First-principles data

When rhombohedral ScAuS2 (R-3m) is calculated with r²SCAN+rVV10 (remark: without LO-TO splitting), the top optical phonon is 422 cm-1.
When Li2TiS3 (C2/m) is calculated with an independent-particle absorption spectrum (r²SCAN+D4, shifted to HSE06's gap) (remark: by direct transitions alone, 0.36 eV above the indirect gap), the photon energy at which absorption reaches 1 per μm is 1.95 eV.
We ran LDA on C11b Al2Fe and found that its depth of absorption at 30.4 nm by TDDFT is 56.4 nm, its depth of absorption at 58.4 nm by TDDFT is 31.0 nm, its reflectance at 30.4 nm by TDDFT is 0.29 % and its reflectance at 58.4 nm by TDDFT is 9.2 %.
We ran r2SCAN on CeHfO4 (P21) and found that its energy of formation is -3.7 eV/atom.
We ran HSE06 on orthorhombic Pt3Rb2S4 (Fmmm) and found that its calculated least direct gap is 2.55 eV.
We ran r²SCAN+D4 on ThNI (P4/nmm) and found that its mean electron mass is 0.85 m_e.
When MgCd3Se4 (P-43m) is calculated with rev-vdW-DF2, the net moment is 0.0 μB/atom.
When tetragonal Ni2Na2KN2 (P4/mbm) is calculated with r²SCAN+rVV10, the volume is 17 Å³/atom.
We ran r²SCAN+rVV10 on monoclinic ordered Hf0.5Ti0.5O2 (P2/c) and found that its volume is 10 Å³/atom.
We ran phonons alone in PBEsol, at 300 K on Li4ZnGaAl2 (P-4m2) and found that its mean free path of electrons at 300 K is 23.3 nm.
We ran at 2090 nm, r²SCAN carried to HSE06's gap by Miller's rule on tetragonal CdLi2SiTe4 (I-4) (wavelength: 2090) and found that its largest phase-matched effective d at 2090 nm is 31.59 pm/V, its phase-matched d²/n³ at 2090 nm is 71.689 pm²/V², its powder's d at 2090 nm is 26.94 pm/V and its largest d for like polarisations at 2090 nm is 36.81 pm/V.
We ran the Bethe-Salpeter equation (on r²SCAN's bands) on triclinic GaB2F7 (P1) and found that its binding energy of the lowest singlet exciton by the Bethe-Salpeter equation is 1.946 eV, its total oscillator strength of the first bright exciton is 5.58 per nm³, its best-polarised oscillator strength of the first bright exciton is 16.7 per nm³ and its height of the lowest singlet exciton above the lowest triplet is 2617.4 meV.
We ran r2SCAN on AuPb (P63/mmc) and found that its density is 13.18 g/cm³, its energy above competing phases is -25 meV/atom, its cohesive energy is 3.23 eV/atom and its states at Fermi level is 0.34 per eV per atom.
When Sc2TcAg (Fm-3m) is calculated with r2SCAN, the volume is 18 Å³/atom.
We ran r2SCAN on orthorhombic PbSCNCl (Pnma) and found that its electronic permittivity is 4.90, its lowest optical vibration at Γ is 24 cm⁻¹ and its highest vibration at Γ, with the longitudinal shift is 2130 cm⁻¹.
We ran r²SCAN+rVV10 on K2NaBAs2 (Immm) and found that its volume is 29 Å³/atom.